## hydroxyl-terminated bixbyite In2O3(111) with 3.4 bridging OH groups per square nanometer, surface In atom (bonded to 5 O; 1.5 Å below the adsorbate-free surface's top heavy atom) beside the adsorbed product of the step O-H* + Si2Cl6 → O-Si(SiCl3)Cl2* + HCl (SiCl3 = trichlorosilyl), adsorbed at an areal density of 0.56/nm²
HSE06 ΔSCF on r²SCAN+rVV10 geometries results
remark: its lab check passed, but had no case like this; its calibration, in a metal, may not carry over; the product may have lower forms
EB(In 3d5/2) (adsorbate-free surface E_vac = 0, calibrated to one experimental line): 448.79 eV